* gas-phase reaction NiCl2(NH3) → NiCl2 + NH3: CCSD(T)//PBE0-D3(BJ) (remark: the program warned about an electronic state) reaction enthalpy for bond cleavage at 298 K 118.4 kJ mol⁻¹